DFT results

SOGGA11 predicts that ordered Zr₀.₅Ti₀.₅FeH (space group C2/m, No. 12) has a calculated band-gap energy of 0.00 eV.
TASK predicts that a sheet of Hf3Ti2Se8Te2 (space group Cm) (2 layers) has a calculated band-gap energy of 0.00 eV.
HISS gives the (010) surface of RbTlCdSe2 (space group C2/m) (6.6 Å film) a calculated band-gap energy of 2.51 eV.
DFT-HSE06 predicts that AuC₂Rb (space group P4/mmm, No. 123) has a calculated band-gap energy of 3.07 eV.
DFT-HSE06 predicts that alpha-B (space group R3̄m, No. 166) has a calculated band-gap energy of 2.12 eV. As measured, B (phase not stated) has a band gap of 1.55 eV (298 K).
DFT (LDA) predicts that Ti2Bi (space group I4/mmm) has a calculated band-gap energy of 0.00 eV.
SOGGA gives a (010)-oriented AlNbO₄ surface (space group C2/c, No. 15) (5.0 Å thick film) a calculated band-gap energy of 3.33 eV.
DFT-HSE06 predicts that a (010)-oriented ClErO₃Se surface (space group Pnma, No. 62) (3.5 Å thick film) (remark: doubtful) has a calculated band-gap energy of 5.06 eV.
DFT-PBEsol predicts that a (112̄0)-oriented PbPo₂Sn surface (space group R3̄m, No. 166) (4.6 Å thick film) has a calculated band-gap energy of 0.49 eV.
GW (G0W0@r2SCAN) predicts that Cu₃NaS₂Se₂Zr (space group Cmm2, No. 35) has a calculated band-gap energy of 2.05 eV.
DFT-HSE06 gives a (101̄0)-oriented AuCoCu₄Sn₆ surface (space group P3̄m1, No. 164) (10.6 Å thick film) a calculated band-gap energy of 0.00 eV.
DFT-PBEsol predicts that Co₃Ge₂MoSi₂ (space group P1, No. 1) has a calculated band-gap energy of 0.00 eV.
DFT-HSE06 predicts that CuDy₂Ga (space group P4/mmm, No. 123) (remark: not the ground state) has a calculated band-gap energy of 0.00 eV.
r2SCAN+SOC gives a (110)-oriented CuMgPdZr surface (space group F4̄3m, No. 216) (9.1 Å thick film) a calculated band-gap energy of 0.00 eV.
DFT-HSE06 gives AgScSe₂ (space group P4̄2₁m, No. 113) a calculated band-gap energy of 1.40 eV.
DFT-PBEsol predicts that a (112̄0)-oriented film of Si₂TaTi (film thickness ~7 Å, {110}-oriented with respect to the parent cubic axes, Ge in place of the outermost Si) has a calculated band-gap energy of 0.00 eV.
DFT (LDA) predicts that a (010)-oriented ordered In₀.₂₅Ga₀.₇₅P₀.₂₅As₀.₇₅ surface (space group P1, No. 1) (6.0 Å thick film) has a calculated band-gap energy of 0.35 eV.
HSE12s+SOC gives AlRu₂Ta₃ (space group P4/mmm, No. 123) a calculated band-gap energy of 0.00 eV.
N12 predicts that a (0001)-oriented S₄Ta₃ surface (space group P6₃/m, No. 176) (5.0 Å thick film) has a calculated band-gap energy of 0.00 eV.
DFT-PBEsol predicts that a (100)-oriented ordered Ga₀.₂Al₀.₈As₀.₄Sb₀.₆ surface (space group I4̄m2, No. 119) (4.2 Å thick film) has a calculated band-gap energy of 1.03 eV.
DFT-HSE06 predicts that Cl₆KMgSb (space group P312, No. 149) has a calculated band-gap energy of 4.28 eV.
DFT-PBEsol gives the (001) surface of NiZnAs (space group P4/nmm) (22.1 Å film) a calculated band-gap energy of 0.00 eV.
PBEsol+DMFT gives NbO₆Pb₂Ti (space group P4/mmm, No. 123) a calculated band-gap energy of 0.00 eV.
DFT-HSE06 gives GdCoB2 (space group Cc) a calculated band-gap energy of 0.00 eV.
DFT-HSE06 gives the (100) surface of TaWO4 (space group Pmn21) (6.9 Å film) a calculated band-gap energy of 0.00 eV.
DFT-HSE06 gives ordered Al₀.₅Ga₀.₅SbO₄ (space group P2, No. 3) a calculated band-gap energy of 3.56 eV.
GW (G0W0@r2SCAN) gives a (010)-oriented AuGaS₂ surface (space group Cc, No. 9) (4.2 Å thick film) a calculated band-gap energy of 3.77 eV.
rMS-RPBEl gives a (110) film of HfPd2Sn (about 9 Å thick, with Zr for the outermost Hf) a calculated band-gap energy of 0.00 eV.
DFT-HSE06 predicts that a (101̄1)-oriented Co₆Nb₂Ta₅ surface (space group R3̄m, No. 166) (12.6 Å thick film) has a calculated band-gap energy of 0.00 eV.
DFT-HSE06 gives Cu₂SeSiTe₂ (space group Cmc2₁, No. 36) a calculated band-gap energy of 1.02 eV.
DFT-r2SCAN gives Ta2Al (space group I41/amd) a calculated band-gap energy of 0.00 eV. As measured, Ta2Al (P42/mnm) has a band gap of 0 eV (metallic, no gap).
DFT-HSE06 gives Au₂Pd₆V (space group C2/m, No. 12) a calculated band-gap energy of 0.00 eV.